Calculations on the reaction MoF6 → MoF5* + F* at a full inhibitor layer of butylphosphonic acid (bound by BuPO3H2 + OH* → PC4H10O3* + H2O; 3.4 per nm²) on amorphous SiO2 with 4.1 OH per nm² (1.45 nm² cell) with r²SCAN+rVV10 (remark: not checked against measurements; an unconfirmed saddle; one patch of a glass that a learned potential made; the slab has a lower form) yield a transition-state energy (relative to the separated reactants) of 0.73 eV and an activation barrier (from the adsorbed state) of 1.71 eV.

With ωB97M-V//r²SCAN+rVV10, we obtain for the reaction [C4H7O2]* + Ru(EtCp)2 → EtCp* + [C4H7O2]Ru(EtCp) (Ru(EtCp)2 = bis(ethylcyclopentadienyl)ruthenium) at a full inhibitor layer of butanoic acid (bound by nPrCOOH + NH2* → C4H7O2* + NH3; 4.3 per nm²) on amorphous Si3N4 with 4.3 NH2 and 4.3 NH per nm² (1.16 nm² cell) (remark: not checked against measurements; from a constrained structure, not a true saddle; its edge-sharing tetrahedra may be unusually reactive; one patch of a glass that a learned potential made; the slab has a lower form) a transition-state energy (relative to the separated reactants) of 7.40 eV and an activation barrier (from the adsorbed state) of 8.39 eV.